Computed values

Cmc21 BaZnF4(010) on Cm ScAl3N4(010) [wurtzite (11-20)]; r2SCAN+rVV10 with HSE06 band edges; VBO (BaZnF4 relative to ScAl3N4) -3.64 eV; CBO (BaZnF4 relative to ScAl3N4) -1.51 eV
tetragonal Th3GeO4 (P4/mmm); r2SCAN meta-GGA; ΔHf -3.31 eV/atom